r2SCAN+rVV10 run on vacuum-separated Hf0.5Zr0.5O2 (111) slab containing 5 cation layers and constructed from the monoclinic structure (space group P21/c), Hf and Zr in alternate planes, with 6 H2O taken up on each face per 49 Å² cell (remark: not checked against measurements; some molecules are loosely bound and turn easily; sensitive to the arrangement of H; the k-mesh can miss a band edge) finished: ionisation energy (face with the higher vacuum level) = 6.16 eV, ionisation energy (face with the lower vacuum level) = 6.12 eV, electron affinity (face with the higher vacuum level) = 1.72 eV, electron affinity (face with the lower vacuum level) = 1.68 eV, calculated band gap (counting any surface states) = 4.4 eV
r2SCAN+rVV10 run on vacuum-separated ZrO2 (001) slab containing 6 cation planes and constructed from the tetragonal structure (space group P42/nmc), indexed on a 3.6 × 3.6 × 5.2 Å cell, with 2 HCl taken up on each face per 26 Å² cell (remark: not checked against measurements; sensitive to the arrangement of H; the k-mesh can miss a band edge) finished: ionisation energy (mean of both faces) = 8.14 eV, electron affinity (mean of both faces) = 4.55 eV, calculated band gap (counting any surface states) = 3.6 eV
one-shot HSE06 on r2SCAN+rVV10 orbitals and geometries run on vacuum-separated HfO2 (110) slab containing 6 cation planes and constructed from the tetragonal structure (space group P42/nmc), indexed on a 3.6 × 3.6 × 5.2 Å cell, at -3% biaxial strain, bare (remark: this method missed its lab check; it may have no barrier to the lower form; only metastable; the k-mesh can miss a band edge) finished: ionisation energy (from the bulk band edge, mean of both faces) = 9.14 eV